Calculated properties

r²SCAN+rVV10 gives molybdenite (MoS$_{2}$) in P6$_{3}$/mmc an elongation of the equilibrium crystal shape of 1, an equilibrium morphology flatness of 7.86, a fraction of the Wulff shape covered by the predominant {hkl} family of 71 %, an average surface energy of the equilibrium crystal shape of 0.48 J/m^2, a formation energy of a 5-nanometer particle of -0.864 eV per atom and a Wulff crystal sphericity of 0.51. r²SCAN+rVV10 predicts that VS in P6$_{3}$/mmc has an elongation of the equilibrium crystal shape of 1, an equilibrium morphology flatness of 1.03, a fraction of the Wulff shape covered by the predominant {hkl} family of 62 %, an average surface energy of the equilibrium crystal shape of 1.49 J/m^2, a formation energy of a 5-nanometer particle of -1.155 eV per atom and a Wulff crystal sphericity of 0.94. r²SCAN+rVV10 predicts that NbTe$_{4}$ in P4/mcc has an elongation of the equilibrium crystal shape of 1.57, an equilibrium morphology flatness of 1, a fraction of the Wulff shape covered by the predominant {hkl} family of 36 %, an average surface energy of the equilibrium crystal shape of 0.33 J/m^2, a formation energy of a 5-nanometer particle of -0.288 eV per atom and a Wulff crystal sphericity of 0.93. DFT-r2SCAN predicts that CsCe$_{12}$O$_{24}$ in P$\bar{3}$m1 has an elongation of the equilibrium crystal shape of 1, an equilibrium morphology flatness of 2.29, a fraction of the Wulff shape covered by the predominant {hkl} family of 54 %, an average surface energy of the equilibrium crystal shape of 0.59 J/m^2, a formation energy of a 5-nanometer particle of -3.543 eV per atom and a Wulff crystal sphericity of 0.76.